Calculated properties

With GGA-PBEsol, we obtain for a (010)-oriented surface of CaP$_{4}$ (P2$_{1}$/c) (12.9 Å film) a conduction band minimum below the vacuum level of 3.7 eV.
With SCAN+rVV10, we obtain for a (010)-oriented surface of ordered Mg$_{0.5}$Cd$_{0.5}$S (Pmmn) (10.6 Å film) a conduction band minimum below the vacuum level of 3.8 eV.
With SCAN+rVV10, we obtain for a (100)-oriented surface of ordered InCl$_{0.6}$I$_{0.4}$ (C2/m) (19.0 Å film) a conduction band minimum below the vacuum level of 3.4 eV.
Calculations on a (010)-oriented surface of FeBi$_{2}$F$_{8}$ (C2/m) (3.7 Å film) with r²SCAN yield a conduction band minimum below the vacuum level of 3.2 eV.
Calculations on the (11-20) surface of HgZn3S3Se (R3m) (9.8 Å film) with GGA-PBEsol yield a conduction band minimum below the vacuum level of 4.3 eV.
With HSE, we obtain for a (010)-oriented surface of HfSnO$_{4}$ (P2/c) (11.5 Å film) a conduction band minimum below the vacuum level of 3.6 eV.
Calculations on a (100)-oriented surface of Hf$_{2}$NiSi$_{2}$ (P4/mbm) (6.1 Å film) with HISS yield a conduction band minimum below the vacuum level of 3.8 eV.
With SCAN, we obtain for a (11$\bar{2}$0)-oriented surface of ordered AlP$_{0.4}$Sb$_{0.6}$ (R3m) (8.3 Å film) a conduction band minimum below the vacuum level of 4.2 eV.
With r²SCAN, we obtain for a (001)-oriented surface of LiCaSb (Pnma) (8.2 Å film) a conduction band minimum below the vacuum level of 1.7 eV.
With GGA-PBEsol, we obtain for Al3GaInP5 (11-20) (R3m, rhombohedral) (5.9 Å slab) a conduction band minimum below the vacuum level of 5.1 eV.
Calculations on a (010)-oriented surface of Sr$_{2}$CeIrO$_{6}$ (P2$_{1}$/c) (5.8 Å film) with HISS (remark: doubtful: this k-mesh is coarse for a metal) yield a conduction band minimum below the vacuum level of 2.9 eV.
With r²SCAN, we obtain for a (100)-oriented surface of Cd$_{2}$HgSSe$_{2}$ (I$\bar{4}$m2) (8.5 Å film) a conduction band minimum below the vacuum level of 4.5 eV.
With r2SCAN+rVV10, we obtain for a (110)-oriented surface of ZrGeO$_{4}$ (I4$_{1}$/amd) (11.9 Å film) a conduction band minimum below the vacuum level of 3.8 eV.
Calculations on a thin film exposing the (001) face of NaSbS$_{2}$ (about 11 Å thick) with optB88-vdW yield a conduction band minimum below the vacuum level of 4.3 eV.
With HSE, we obtain for a (10$\bar{1}$0)-oriented surface of GaF$_{3}$ (R$\bar{3}$c) (4.3 Å film) (remark: doubtful: the cells may differ in a second way, such as a distortion that only some of them made, so their differences needn't come from the stated change) a conduction band minimum below the vacuum level of 4.5 eV.
Calculations on a (10$\bar{1}$0)-oriented surface of CaSb (P6$_{3}$/mmc) (16.4 Å film) with HISS yield a conduction band minimum below the vacuum level of 3.0 eV.
With r²SCAN, we obtain for a (11$\bar{2}$0)-oriented surface of MgCN$_{2}$ (P6$_{3}$/mmc) (8.1 Å film) a conduction band minimum below the vacuum level of 1.7 eV.
Calculations on a (010)-oriented surface of BeZn$_{3}$SeTe$_{3}$ (Cm) (8.3 Å film) with HISS yield a conduction band minimum below the vacuum level of 2.9 eV.
With GGA-PBEsol, we obtain for a (010)-oriented surface of Y$_{2}$ScAlN$_{4}$ (C2/m) (4.9 Å film) a conduction band minimum below the vacuum level of 2.7 eV.
Calculations on a (11$\bar{2}$0)-oriented surface of KYO$_{2}$ (P6$_{3}$/mmc) (5.1 Å film) with r2SCAN+D3(BJ) yield a conduction band minimum below the vacuum level of 1.0 eV.
With PBEsol+D3, we obtain for a (010)-oriented surface of GaAl$_{4}$P$_{4}$As (Cm) (7.8 Å film) a conduction band minimum below the vacuum level of 4.4 eV.
Calculations on a (100)-oriented surface of BaLaS$_{2}$F (P4/nmm) (4.2 Å film) with HSE yield a conduction band minimum below the vacuum level of 2.9 eV.
With rev-vdW-DF2, we obtain for an isolated sheet of NaH$_{2}$I (P2$_{1}$/m) (3 layers) a conduction band minimum below the vacuum level of 1.6 eV.
Calculations on a (11$\bar{2}$0)-oriented surface of CsIF$_{6}$ (R$\bar{3}$) (8.1 Å film) with AM05 yield a conduction band minimum below the vacuum level of 3.3 eV.